compound  system  theory  remark  length of the shortest adsorbate-to-surface Ti-W bond [Å]  length of the shortest adsorbate-to-surface Cl-W bond [Å]  maximum change in Ti–Cl bond length upon adsorption [Å]
otherwise bare (001) surface of tetragonal β-Mo$_{2}$N-type W$_{2}$N with adsorbed TiCl$_{4}$  coverage 0.68 × 10¹⁴ cm⁻², molecular state  r2SCAN+rVV10  the surface is metastable, as it has a lower form  2.81  2.46  0.251